First-principles data

[r2SCAN] nitrogen interstitial near the heterointerface of an amorphous SiO2 film on amorphous InGaZnO4, 1.8 Å into the amorphous InGaZnO4 from interface 2, bonded to 1 Ga + 2 O at charge +3, bonded to 1 In + 1 O + 1 Si + 1 Zn at charge -1 (remark: one site in one model; one charge is only metastable; the glass itself may hold the carrier; includes a wider rearrangement of the stack; its depth differs with its charge; the same calculation in HSE06 missed its lab check): 0/-1 CTL referenced to the VBM of amorphous InGaZnO4 = 2.26 eV